Computed values

We ran r2SCAN+rVV10 on TiMg3O5 (R-3m) and found that its ρ_calc is 3.63 g/cm3, its ΔE vs. competing phases is 11 meV per atom and its E_coh is 5.90 eV per atom.
We ran r2SCAN on MgDy2S4 (Cmc21) and found that its ρ_calc is 5.25 g/cm3 and its ΔE vs. competing phases is 18 meV per atom. When MgDy2S4 (Cmc21) is measured, the density is 5.26 g/cm³ (MnY2S4 type, X-ray).
When Hf2B (Pnma) is calculated with r2SCAN, the ρ_calc is 12.58 g/cm3, the ΔE vs. competing phases is 21 meV per atom, the E_coh is 6.82 eV per atom and the DOS at the Fermi level is 0.41 per eV per atom.
When ordered InTe0.5Se2.5 (P1) is calculated with r2SCAN+rVV10, the ρ_calc is 5.32 g/cm3, the ΔE vs. competing phases is 67 meV per atom and the E_coh is 3.02 eV per atom.
When LiBiO3 (R-3) is calculated with r2SCAN, the ρ_calc is 7.05 g/cm3, the ΔE vs. competing phases is 47 meV per atom and the E_coh is 3.77 eV per atom.
We ran r2SCAN on CoSr5P4 (C2/m) and found that its ρ_calc is 3.50 g/cm3, its ΔE vs. competing phases is 74 meV per atom and its E_coh is 3.81 eV per atom.
We ran r2SCAN on NiCaN2 (Ibam) and found that its ρ_calc is 3.24 g/cm3, its ΔE vs. competing phases is 105 meV per atom, its E_coh is 4.55 eV per atom and its DOS at the Fermi level is 0.11 per eV per atom.
We ran r2SCAN on AlGaCuPN4 (Pc) and found that its ρ_calc is 5.00 g/cm3, its ΔE vs. competing phases is 1 meV per atom and its E_coh is 4.85 eV per atom.
When WIn3O6 (Amm2) (non-spin-polarized) is calculated with r2SCAN, the ρ_calc is 6.33 g/cm3, the E_coh is 5.06 eV per atom and the DOS at the Fermi level is 0.041 per eV per atom.
When VGa3O6 (R-3) is calculated with r2SCAN+U, the ρ_calc is 6.04 g/cm3 and the ΔE vs. competing phases is 26 meV per atom.
We ran r2SCAN on BeSrRb2H6 (P21/m) and found that its ρ_calc is 2.67 g/cm3, its ΔE vs. competing phases is 77 meV per atom and its E_coh is 2.49 eV per atom.
When ScNbN2 (P63/mmc) is calculated with r2SCAN, the ρ_calc is 6.38 g/cm3, the ΔE vs. competing phases is -107 meV per atom and the E_coh is 6.88 eV per atom.
We ran r2SCAN on Mg3N2 (Pn-3m) (non-spin-polarized) and found that its ρ_calc is 2.67 g/cm3 and its E_coh is 3.43 eV per atom. In the lab, Mg3N2 (Ia-3) shows a density of 2.712 g/cm³ (298 K) and a cohesive energy of 439.58 kcal/mol (0 K).
When Ge2S4F (P21/c) is calculated with r2SCAN, the ρ_calc is 2.76 g/cm3, the ΔE vs. competing phases is 12 meV per atom and the E_coh is 3.66 eV per atom.
When U2BaO6 (Fm-3m) is calculated with r2SCAN+U, the ρ_calc is 7.41 g/cm3.
We ran r2SCAN on CdCr2Te2 (P-4m2) and found that its ρ_calc is 5.59 g/cm3, its ΔE vs. competing phases is 280 meV per atom, its E_coh is 2.63 eV per atom and its DOS at the Fermi level is 0.25 per eV per atom.
We ran r2SCAN+rVV10 on Zr3CO4 (P42/mmc) and found that its ρ_calc is 5.59 g/cm3, its ΔE vs. competing phases is 317 meV per atom, its E_coh is 7.42 eV per atom and its DOS at the Fermi level is 0.14 per eV per atom.
We ran r2SCAN on Ta2MoN5 (P-1) and found that its ρ_calc is 8.73 g/cm3, its ΔE vs. competing phases is 200 meV per atom, its E_coh is 6.50 eV per atom and its DOS at the Fermi level is 0.29 per eV per atom.
When RbPbCl3 (Cm) is calculated with r2SCAN+rVV10, the ρ_calc is 4.02 g/cm3, the ΔE vs. competing phases is 99 meV per atom and the E_coh is 3.29 eV per atom.
When CuInO5As (Pnnm) is calculated with r2SCAN+rVV10, the ρ_calc is 4.97 g/cm3, the ΔE vs. competing phases is 94 meV per atom and the E_coh is 4.37 eV per atom.
When ordered Ba1.5Sr0.5MgIrO6 (Pn-3m) is calculated with r2SCAN, the ρ_calc is 7.21 g/cm3, the ΔE vs. competing phases is 3 meV per atom and the E_coh is 5.29 eV per atom.
When ThTe2 (Pnma) is calculated with r2SCAN+rVV10, the ρ_calc is 8.52 g/cm3, the ΔE vs. competing phases is -43 meV per atom and the E_coh is 5.17 eV per atom.
When ordered Mg0.25Zn0.75S (I4/mmm) is calculated with r2SCAN, the ρ_calc is 4.36 g/cm3, the ΔE vs. competing phases is 241 meV per atom and the E_coh is 3.16 eV per atom.
When Ir2Pd2S5 (Pna21) is calculated with r2SCAN+rVV10, the ρ_calc is 8.23 g/cm3, the ΔE vs. competing phases is 159 meV per atom and the E_coh is 4.72 eV per atom.
We ran r2SCAN on Al3SrGe2 (C2/m) and found that its ρ_calc is 3.72 g/cm3, its ΔE vs. competing phases is 150 meV per atom, its E_coh is 3.65 eV per atom and its DOS at the Fermi level is 0.24 per eV per atom.
When Sr2Ge3 (P41212) is calculated with r2SCAN, the ρ_calc is 4.57 g/cm3, the E_coh is 3.68 eV per atom and the DOS at the Fermi level is 0.238 per eV per atom.
When Fe14CoGaGe4 (I-4) is calculated with r2SCAN, the ρ_calc is 8.27 g/cm3, the ΔE vs. competing phases is 51 meV per atom, the E_coh is 4.47 eV per atom and the DOS at the Fermi level is 0.65 per eV per atom.
We ran r2SCAN+rVV10 on WYSbO7 (P-1) and found that its ρ_calc is 6.99 g/cm3 and its E_coh is 6.10 eV per atom.
When WSnSr2O6 (P21) is calculated with r2SCAN+rVV10, the ρ_calc is 6.27 g/cm3, the ΔE vs. competing phases is 77 meV per atom and the E_coh is 5.94 eV per atom.
We ran r2SCAN+U on FeScRuO5 (P2/m) and found that its ρ_calc is 4.87 g/cm3 and its ΔE vs. competing phases is 68 meV per atom.
When CdTh3Pa2Te4 (P4/mmm) is calculated with r2SCAN+rVV10, the ρ_calc is 10.62 g/cm3, the ΔE vs. competing phases is 165 meV per atom, the E_coh is 5.22 eV per atom and the DOS at the Fermi level is 0.51 per eV per atom.
When Ir2O3F (P2/m) is calculated with r2SCAN, the ρ_calc is 11.13 g/cm3, the ΔE vs. competing phases is 150 meV per atom, the E_coh is 4.85 eV per atom and the DOS at the Fermi level is 0.29 per eV per atom.